When an O atom (neighbours Ga at 1.86 Å (which has 5 O), Zn at 1.94 Å (4 O), In at 2.13 Å (5 O); 2.62 Å from the defect) at an O vacancy (charge 0; the missing O was bonded to 2 Ga and 1 Zn; nearest metals Zn at 1.6 Å, Ga at 1.8 Å, Ga at 1.8 Å, Zn at 3.2 Å and In at 3.4 Å) in amorphous phase of InGaZnO4 (270 K/ps quench) (1 eV broadening, energy scale calibrated to ZnO's measured peak) is calculated with LAK with a full core hole on r2SCAN geometries (remark: not checked against measurements; a learned potential made the glass), the cross section at the 1st of 3 maxima in the O K-edge NEXAFS spectrum is 1.02 Mb, the peak absorption cross section at the oxygen K edge (2nd peak out of 3) is 0.55 Mb and the O K-edge XANES intensity at the top of peak 3 of 3 (as a cross section) is 0.40 Mb.